Calculated properties

| crystal | space group | functional | result | observed |
|---|---|---|---|---|
| NpBa4N5 | No. 79 | DFT-r2SCAN | hole mass (in the ab plane) 0.82 m_e; hole mass (along c) 1.8 m_e | - |
| IrFeSrO5 | No. 2 | r²SCAN+U | hole mass (at 3° from c) 1.5 m_e; hole mass (at 20° from b) 22 m_e | - |
| V2CrAlO6 | No. 146 | DFT-HSE06 | computed band gap 2.59 eV | - |
| C14H10N2O5 | No. 4 | r²SCAN+rVV10 | volume 9.4 Å³ per atom | - |
| In3Au2Mg8 | No. 65 | DFT-r2SCAN | plasma frequency 5.21 eV; rms Fermi velocity 8.21 ×10⁵ m/s; resistivity times mean free path 15.7 ×10⁻¹⁶ Ω m²; lowest plasma frequency 4.75 eV; highest plasma frequency 5.71 eV; resistivity times mean free path along best axis 13.2 ×10⁻¹⁶ Ω m² | - |
| C4H10Cl3N2O2U | No. 2 | r²SCAN+rVV10 shifted to the HSE06 gap | refractive index at long wavelengths 1.67; electronic permittivity 2.79; refractive index at 589 nm 1.70; birefringence at long wavelengths 0.163; birefringence at 589 nm 0.193; Abbe number 23 | - |
| Zr4AgS8 | No. 166 | DFT-r2SCAN | volume 23.3 Å³ per atom | - |
| InPtRhHf | No. 216 | DFT-r2SCAN | states at the Fermi level per eV per atom of its element (Hf 5d) 0.47; states at the Fermi level per eV per atom of its element (Rh 4d) 0.68; states at the Fermi level per eV per atom of its element (Pt 5d) 0.33; states at the Fermi level per eV per atom of its element (In 5s) 0.055; states at the Fermi level per eV per atom of its element (In 5p) 0.32 | - |
| InSb3F18 | No. 165 | r²SCAN+rVV10 shifted to the HSE06 gap | refractive index at long wavelengths 1.49; electronic permittivity 2.22; refractive index at 589 nm 1.50; birefringence at long wavelengths 0.004; birefringence at 589 nm 0.004; Abbe number 72 | - |
| NiAs-type MnSe | P63/mmc | DFT-r2SCAN | energy above hull 14 meV/atom; cohesive energy 3.80 eV/atom; density 5.63 g/cm³ | MnSe (Fm-3m): cohesive energy = 680 kJ/mol (heats of formation); MnSe (cubic, Fm-3m): density = 5.45 g/cm³ (298 K) |
| NbZr2Hf3N6 | No. 12 | DFT-r2SCAN | states at the Fermi level per eV per atom of its element (Hf 5d) 0.33; states at the Fermi level per eV per atom of its element (Zr 4d) 0.55; states at the Fermi level per eV per atom of its element (Nb 4d) 0.57; states at the Fermi level per eV per atom of its element (N 2p) 0.094 | - |
| Rb2KCrF6 | Fm-3m | r²SCAN+U | effective density of valence states at 300 K 4.2e+21 per cm³; distance to the next valence band of its spin 0.00 eV; distance to the valence top of the other spin 2.36 eV | - |